Computed values

Within PET-OMat-S (machine-learned potential), AsLaSbZn₂ in P4/nmm is found to have a volume per atom of 23.4 A^3/atom.
Within DFT-PBEsol, Ag₃InPd₃Sb in Imm2 (-2.4% isotropic strain within the (010) plane) is found to have a volume per atom of 16.6 A^3/atom.